[DFT-r2SCAN] hexagonal CaAs2O6(10-12) (space group No. 193): ionization energy = 7.5 eV